## Cs2TlRuI6 in R-3
hybrid DFT (HSE06) results
calculated E$_{gap}$: 1.72 eV

## Ir1 O6 Sr2 Zr1 in I4/m
DFT (r2SCAN) results
ρλ along the worst axis: 34.3 ×10⁻¹⁶ Ω m²
transport spin polarization: -100 %